rev-vdW-DF2 predicts that HCHO adsorbed on (10-11)-oriented ε-TaN terminated by nitrogen atoms has a nearest surface Ta distance from adsorbate C of 2.24 angstrom, a nearest surface Ta distance from adsorbate O of 2.07 angstrom, an internal C-H bond length of the adsorbate of 1.10 angstrom and an internal C-O bond length of the adsorbate of 1.44 angstrom.